Crystal, Case, Method, Remark, Result
amorphous In-Zn oxide (In:Zn = 1:5), "In atom (bonded to 6 O; 3.84 Å from the defect) at an O vacancy holding two H (charge 0; as two H on metals; the missing O was bonded to 2 In and 2 Zn; nearest metals Zn at 2.1 Å, Zn at 2.1 Å, In at 2.2 Å, In at 2.8 Å and Zn at 3.2 Å)", HSE06 on r²SCAN geometries, "such values missed their lab check, which had only other elements; a learned potential made the glass", ¹¹⁵In nuclear quadrupole coupling constant (C_Q) -360 MHz
amorphous In-Ga-Zn oxide (In:Ga:Zn = 2:1:3), "In atom (bonded to 6 O; 3.96 Å from the defect) at an O vacancy holding one H (charge +1; as H on metal; the missing O was bonded to 1 Ga and 3 Zn; nearest metals Zn at 1.8 Å, Zn at 2.0 Å, Zn at 2.3 Å, Ga at 2.9 Å and Zn at 3.4 Å)", r2SCAN, "such values missed their lab check, which had only other elements; a learned potential made the glass", ¹¹⁵In nuclear quadrupole coupling constant (C_Q) 175 MHz; asymmetry parameter of the nuclear quadrupole interaction 0.76
"amorphous multicomponent oxide with In, Ga and Zn cations in a mole ratio of 4:1:1", "In atom (bonded to 5 O; 3.74 Å from the defect) at interstitial H (charge -1; as H on metal; nearest metals Zn at 1.7 Å, In at 1.8 Å, Ga at 2.8 Å, In at 3.3 Å and In at 3.4 Å)", HSE06 on r²SCAN geometries, "such values missed their lab check, which had only other elements; a learned potential made the glass; usually not the lowest form at this charge", ¹¹⁵In nuclear quadrupole coupling constant (C_Q) 128 MHz
amorphous In2O3, "In atom (bonded to 6 O; 2.61 Å from the defect) at interstitial H (charge -1; as a hydroxyl; nearest metals In at 2.5 Å, In at 2.6 Å, In at 2.7 Å, In at 2.9 Å and In at 3.0 Å)", LAK on r²SCAN geometries, "such values missed their lab check, which had only other elements; a learned potential made the glass; it may ionize in a larger cell; metals trap two of the electrons, and in HSE06 such forms are almost never as stable as charge +1", ¹¹⁵In nuclear quadrupole coupling constant (C_Q) -137 MHz
amorphous In-Ga-Zn oxide (In:Ga:Zn = 1:2:1), "In atom (bonded to 6 O; 3.96 Å from the defect) at interstitial H (charge +1; as a hydroxyl; nearest metals Ga at 2.5 Å, Zn at 2.5 Å, Zn at 2.6 Å, In at 2.8 Å and Ga at 3.0 Å)", LAK on r²SCAN geometries, "such values missed their lab check, which had only other elements; a learned potential made the glass", ¹¹⁵In nuclear quadrupole coupling constant (C_Q) 182 MHz
amorphous In-Zn-O with In:Zn = 2:1, "In atom (bonded to 5 O at 2.09 to 2.24 Å), defect-free, quenched sample 3", r²SCAN with semicore states, "such values missed their lab check, which had only other elements; a learned potential made the glass", ¹¹⁵In nuclear quadrupole coupling constant (C_Q) 222 MHz
"amorphous multicomponent oxide with In, Ga and Zn cations in a mole ratio of 3:1:1", "In atom (neighbours O at 1.99, 2.06, 2.18, 2.29 and 2.61 Å; nearest metal In at 3.16 Å; 2.46 Å from the defect) at an O vacancy (charge +2; the missing O was bonded to 3 In; nearest metals In at 2.2 Å, In at 2.5 Å, In at 3.1 Å, Ga at 3.5 Å and In at 3.5 Å)", LAK on r²SCAN geometries, "such values missed their lab check, which had only other elements; a learned potential made the glass; the sign means little, as η is near 1", ¹¹⁵In nuclear quadrupole coupling constant (C_Q) -474 MHz; asymmetry parameter of the nuclear quadrupole interaction 0.95
amorphous In-Ga-O with In:Ga = 1:1, "In atom (bonded to 5 O at 2.05 to 2.48 Å), defect-free, quenched sample 7", LAK on r²SCAN geometries, "such values missed their lab check, which had only other elements; a learned potential made the glass", ¹¹⁵In nuclear quadrupole coupling constant (C_Q) 215 MHz
amorphous In-Zn-O with In:Zn = 5:1, "In atom (bonded to 5 O; 3.03 Å from the defect) at interstitial H (charge -1; as a hydroxyl; nearest metals Zn at 2.3 Å, Zn at 2.6 Å, In at 2.7 Å, In at 2.7 Å and In at 3.0 Å)", HSE06 on r²SCAN geometries, "such values missed their lab check, which had only other elements; a learned potential made the glass; it may ionize in a larger cell; metals trap two of the electrons, and in HSE06 such forms are almost never as stable as charge +1; includes a lasting rearrangement of the glass", ¹¹⁵In nuclear quadrupole coupling constant (C_Q) 326 MHz
"amorphous multicomponent oxide with In, Ga and Zn cations in a mole ratio of 2:1:2", "In atom (bonded to 5 O; 3.30 Å from the defect) at an O vacancy (charge 0; the missing O was bonded to 1 In, 1 Ga and 1 Zn; nearest metals Ga at 1.6 Å, In at 1.6 Å, Zn at 2.0 Å, In at 3.3 Å and Zn at 3.4 Å)", r2SCAN, "such values missed their lab check, which had only other elements; a learned potential made the glass", ¹¹⁵In nuclear quadrupole coupling constant (C_Q) -208 MHz; asymmetry parameter of the nuclear quadrupole interaction 0.54
amorphous InGaZnO4 (cooled at 3 K/ps), "In atom (with a share of the trapped electrons; neighbours O at 2.24, 2.29 and 2.39 Å; nearest metal Zn at 3.03 Å; 4.14 Å from the defect) at interstitial H (charge -1; as a hydroxyl; nearest metals Ga at 2.4 Å, Ga at 2.4 Å, Zn at 2.6 Å, Ga at 3.2 Å and Ga at 3.3 Å)", HSE06 on r²SCAN geometries, "such values missed their lab check, which had only other elements; a learned potential made the glass; it may ionize in a larger cell; metals trap two of the electrons, and in HSE06 such forms are almost never as stable as charge +1", ¹¹⁵In nuclear quadrupole coupling constant (C_Q) 395 MHz; asymmetry parameter of the nuclear quadrupole interaction 0.40
amorphous In-Ga-O with In:Ga = 1:2, "In atom (bonded to 5 O at 2.06 to 2.19 Å), defect-free, quenched sample 5", LAK on r²SCAN geometries, "such values missed their lab check, which had only other elements; a learned potential made the glass", ¹¹⁵In nuclear quadrupole coupling constant (C_Q) -168 MHz
"amorphous multicomponent oxide with In, Ga and Zn cations in a mole ratio of 1:3:6", "In atom (bonded to 6 O; to 5 O without the defect; 2.75 Å from the defect) at interstitial H (charge -1; as a hydroxyl; nearest metals Zn at 2.3 Å, Zn at 2.3 Å, Zn at 2.6 Å, Zn at 2.7 Å and In at 2.8 Å)", r2SCAN, "such values missed their lab check, which had only other elements; a learned potential made the glass; metals trap two of the electrons, and in HSE06 such forms are almost never as stable as charge +1", ¹¹⁵In nuclear quadrupole coupling constant (C_Q) 121 MHz; asymmetry parameter of the nuclear quadrupole interaction 0.80
"amorphous multicomponent oxide with In, Ga and Zn cations in a mole ratio of 5:1:6", "In atom (bonded to 5 O; 3.62 Å from the defect) at an O vacancy holding one H (charge +1; as H on metal; the missing O was bonded to 2 In and 1 Ga; nearest metals Ga at 1.8 Å, In at 2.5 Å, In at 2.5 Å, Zn at 3.2 Å and In at 3.6 Å)", r2SCAN, "such values missed their lab check, which had only other elements; a learned potential made the glass", ¹¹⁵In nuclear quadrupole coupling constant (C_Q) 359 MHz; asymmetry parameter of the nuclear quadrupole interaction 0.78
amorphous In-Ga oxide (In:Ga = 2:1), "In atom (bonded to 6 O at 2.10 to 2.49 Å), defect-free, quenched sample 7", r²SCAN with semicore states, "such values missed their lab check, which had only other elements; a learned potential made the glass", ¹¹⁵In nuclear quadrupole coupling constant (C_Q) 210 MHz
amorphous In-Ga-Zn oxide (In:Ga:Zn = 2:1:1), "In atom (bonded to 6 O at 2.10 to 2.48 Å), defect-free, quenched sample 8", r²SCAN with semicore states, "such values missed their lab check, which had only other elements; a learned potential made the glass", ¹¹⁵In nuclear quadrupole coupling constant (C_Q) 109 MHz